Simulation summary

formula, space group, system, method, result
B19 TiPt, Pmma, ε_biax = -2% in the (001) plane, SCAN+rVV10, D(E) averaged from about 0.2 eV below to about 0.2 eV above EF 0.756 states/eV per atom; mean Fermi speed 4.052 10⁵ m/s; strain energy 17.58 meV/atom; average in-plane stress (σxx + σyy)/2 (tensile > 0) -10.15 GPa
Sr-Ag-Zn-Sn compound SrAgZn₂Sn, Imm2, -, N12, D(E) averaged from about 0.2 eV below to about 0.2 eV above EF 0.452 states/eV per atom
Mn5Ga, Cmmm, -, WC, D(E) averaged from about 0.2 eV below to about 0.2 eV above EF 0.997 states/eV per atom; spin polarization near EF 37.60 %; maximum spin magnetic moment on a single atom 2.494 Bohr magnetons
ScCu4Cd, F-43m, "+2.4% biaxial strain in the (110) plane, other dimensions held", DFT-HSE06, D(E) averaged from about 0.2 eV below to about 0.2 eV above EF 0.382 states/eV per atom; strain energy 12.26 meV/atom; average in-plane stress (σxx + σyy)/2 (tensile > 0) 5.268 GPa
Sr-Al-Au compound Sr₂AlAu, Amm2, -, WC, D(E) averaged from about 0.2 eV below to about 0.2 eV above EF 0.816 states/eV per atom; mean Fermi speed 3.832 10⁵ m/s
palladium tin arsenide (Pd₅SnAs), P4/mmm, -, vdW-DF-C09, D(E) averaged from about 0.2 eV below to about 0.2 eV above EF 0.499 states/eV per atom
Cu3Au-type ZrIr₃, -, in the ZrPt₃ lattice, DFT-PBEsol, D(E) averaged from about 0.2 eV below to about 0.2 eV above EF 0.752 states/eV per atom; mean Fermi speed 4.865 10⁵ m/s
Ba-Zr-Ir compound BaZrIr, P4/nmm, -, DFT-PBEsol, D(E) averaged from about 0.2 eV below to about 0.2 eV above EF 0.975 states/eV per atom; Voigt–Reuss–Hill shear modulus 18.59 GPa; Young's modulus (Voigt–Reuss–Hill average) 49.68 GPa; elastic stiffness coefficient c11 117.6 GPa; elastic stiffness coefficient c12 52.15 GPa; elastic stiffness coefficient c13 38.70 GPa